Calculated properties

Crystal  Symmetry  Functional  net magnetization [μB per atom]
FeTa4S8  P63/mmc  PBEsol  0.0
NaYF₄  P3  PBE  0.0